DFT results

Rb5S2Cl (P212121) by HSE06 under pressure (with r2SCAN+rVV10's cells and pressures) -> dE_g/d ln V of the lowest direct gap (HSE06) -2.70 eV